{"formula": "VRuSi", "sg": "Ima2", "xc": "r²SCAN", "magnetic moment [Bohr magnetons per atom]": 0.00}
{"formula": "Ti2NiZn", "sg": "Pmma", "xc": "r²SCAN", "Vzz at the Ti nucleus [×10²¹ V/m²]": 0.49, "titanium electric field gradient (EFG) asymmetry parameter": 0.29, "unsigned quadrupole coupling constant (QCC) of Ti [MHz]": 2.91, "highest Ti NQR frequency [MHz]": 0.619, "Vzz at the Ni nucleus [×10²¹ V/m²]": -1.37, "nickel electric field gradient (EFG) asymmetry parameter": 0.18}
{"formula": "NaUSiO5", "sg": "C2/c", "xc": "r2SCAN+U shifted to the HSE06 gap", "refractive index extrapolated to infinite wavelength": 1.81, "high-frequency dielectric constant": 3.27, "refractive index n (λ = 589 nm)": 1.84, "long-wavelength birefringence": 0.085, "birefringence value (Δn) at λ = 589 nm": 0.093, "Abbe number Vd": 35}
{"formula": "gadolinium fluoride", "sg": "Pnma", "xc": "r²SCAN", "theoretical hydrostatic deformation potential of the lowest direct gap (dE/d ln V) [eV]": -6.37, "d ln μ/d ln V of the magnetic moment μ": 0.01, "bulk modulus under hydrostatic loading [GPa]": 123}